First-principles data

A Ga atom (with a share of the trapped electrons; neighbours O at 1.88, 1.91 and 1.93 Å; nearest metal Zn at 2.51 Å; 1.46 Å from the defect) at an O vacancy (charge 0; the missing O was bonded to 1 In, 1 Ga and 1 Zn; nearest metals Ga at 1.5 Å, Zn at 1.7 Å, In at 2.3 Å, Zn at 3.0 Å and Zn at 3.2 Å) in amorphous InGaZnO4 of low density (5.24 g/cm³) was studied in HSE06 on r²SCAN geometries (remark: such values missed their lab check; a learned potential made the glass; the structure isn't a minimum in HSE06), where its ⁷¹Ga QCC (C_Q) equals 21.4 MHz and its quadrupolar asymmetry equals 0.52.
A Ga atom (bonded to 4 O at 1.84 to 1.88 Å) in amorphous InGaZnO_x (In/Ga/Zn molar ratio 1/3/2) (defect-free, melt-quenched sample 7) was studied in HSE06 on r²SCAN geometries (remark: such values missed their lab check; a learned potential made the glass), where its ⁷¹Ga QCC (C_Q) equals -17.5 MHz.
Within HSE06 on r²SCAN geometries, a Ga atom (bonded to 4 O; 2.64 Å from the defect) at interstitial H (charge +1; as a hydroxyl; nearest metals Ga at 2.2 Å, Ga at 2.3 Å, Ga at 2.6 Å, Ga at 2.8 Å and Ga at 3.4 Å) in non-crystalline Ga-Zn oxide of metal composition Ga:Zn = 2:1 (remark: such values missed their lab check; a learned potential made the glass) is found to have a ⁷¹Ga QCC (C_Q) of -11.4 MHz.
A Ga atom (bonded to 5 O at 1.83 to 2.15 Å) in amorphous InGaZnO_x (In/Ga/Zn molar ratio 1/4/1) (defect-free, melt-quenched sample 2) was studied in r²SCAN with semicore states (remark: such values missed their lab check; a learned potential made the glass), where its ⁷¹Ga QCC (C_Q) equals 19.6 MHz.
A Ga atom (bonded to 4 O at 1.83 to 1.96 Å) (the lower in coupling of 2 such) in non-crystalline In-Ga oxide of metal composition In:Ga = 1:2 (defect-free, melt-quenched sample 2) was studied in HSE06 on r²SCAN geometries (remark: such values missed their lab check; a learned potential made the glass), where its ⁷¹Ga QCC (C_Q) equals 21.1 MHz.
A Ga atom (bonded to 5 O; 3.42 Å from the defect) at an O vacancy holding two H (charge +2; as one H on metal and a hydroxyl; the missing O was bonded to 1 In and 2 Ga; nearest metals In at 2.0 Å, Ga at 2.2 Å, Ga at 2.2 Å, Ga at 3.2 Å and In at 3.3 Å) in non-crystalline In-Ga oxide of metal composition In:Ga = 1:1 was studied in DFT-r2SCAN (remark: such values missed their lab check; a learned potential made the glass; the structure isn't a minimum in HSE06), where its ⁷¹Ga QCC (C_Q) equals -15.0 MHz and its quadrupolar asymmetry equals 0.89.
Within DFT-r2SCAN, a Ga atom (bonded to 4 O at 1.82 to 1.87 Å) in non-crystalline Ga-Zn oxide of metal composition Ga:Zn = 5:1 (defect-free, melt-quenched sample 2) (remark: such values missed their lab check; a learned potential made the glass) is found to have a ⁷¹Ga QCC (C_Q) of 20.5 MHz and a quadrupolar asymmetry of 0.87.
A Ga atom (bonded to 4 O; 2.63 Å from the defect) at an O vacancy holding two H (charge +2; as one H on metal and a hydroxyl; the missing O was bonded to 3 Ga; nearest metals Ga at 2.0 Å, Ga at 2.2 Å, Ga at 2.6 Å, Ga at 3.2 Å and Ga at 3.4 Å) in amorphous In-Ga oxide (In:Ga = 1:5) was studied in HSE06 on r²SCAN geometries (remark: such values missed their lab check; a learned potential made the glass), where its ⁷¹Ga QCC (C_Q) equals 14.9 MHz.